2H-SnS2 [P-3m1], +0.8% biaxial strain in the (0001) plane by PBEsol+D3 → mean atomic volume 21.9 Å^3/atom